| compound | symmetry | method | result |
|---|---|---|---|
| benitoite-type BaSnSi3O9 | - | r²SCAN (on a learned potential's structures, which DFT didn't relax again where its forces were small, with any size correction from that potential's own relaxations) | migration barrier for interstitial Cu 1.01 eV |
| ordered K<sub>0.5</sub>Na<sub>0.5</sub>MgCl<sub>3</sub> | R3, #146 | r²SCAN+rVV10 | density 2.34 g/cm³; energy above competing phases 37 meV/atom; cohesive energy 3.55 eV/atom |
| ThTeF<sub>2</sub> | P4/nmm, #129 | hybrid DFT (HSE06) | calculated least direct gap 2.64 eV |
| Mo<sub>6</sub>ZnS<sub>8</sub> (001) | P1, #1 | DFT (r2SCAN) | surface energy 0.44 J/m2 |